compound; case; theory; remark; result
a Ge vacancy near the interface of HfO2 on Ge(001); 7.5 Å into the Ge from interface 1, the upper (001) face of Ge against HfO2, at a site bonded to 4 Ge; r2SCAN meta-GGA; "one site in one model; one charge is only metastable; not converged with the cell's size; an unsure charge correction; the same calculation in HSE06 missed its lab check"; ε(-3/-4) − E_VBM, Ge 0.81 eV
interstitial O near the interface of GeO2 on Ge(001); 0.6 Å into the amorphous GeO2 from interface 1, bonded to 2 Ge at charge 0, bonded to 2 Ge at charge -2; HISS; "one site in one model; one charge is only metastable; the defect moves or rebonds away from this site; the same calculation in HSE06 missed its lab check"; ε(0/-2) − E_VBM, Ge 1.39 eV
interstitial H near the Ge(001)/Al2O3 interface; upper (001) Ge/Al2O3 face, interface 1, 3.9 Å into Ge, bonded to 2 Ge (charge +1) or 1 Ge (charge -1); HISS; "one site in one model; the same calculation in HSE06 missed its lab check"; ε(+1/-1) − E_VBM, Ge 0.59 eV